{"compound": "C on O's site with added F near the interface of amorphous SiO2 on amorphous InGaZnO4 (model 2)", "system": "1.9 Å from interface 1 on the amorphous InGaZnO4 side", "method": "r2SCAN meta-GGA", "remark": "one site in one model; shallow levels aren't counted; includes a wider rearrangement of the stack; its depth differs with its charge", "stable charge across the gap of amorphous InGaZnO4 [e]": 5}
{"compound": "Ti on Ga's site near the interface of amorphous Al2O3 on amorphous InGaZnO4", "system": "0.5 Å into the amorphous InGaZnO4 from interface 2, at a site bonded to 5 O", "method": "TASK", "remark": "one site in one model; shallow levels aren't counted", "stable charge across the gap of amorphous InGaZnO4 [e]": 1}
{"compound": "oxygen-vacancy–fluorine complex near the interface of an amorphous HfO2 film on amorphous InGaZnO4", "system": "2.0 Å from interface 2 on the amorphous InGaZnO4 side", "method": "r2SCAN meta-GGA", "remark": "one site in one model; shallow levels aren't counted", "stable charge across the gap of amorphous InGaZnO4 [e]": 1}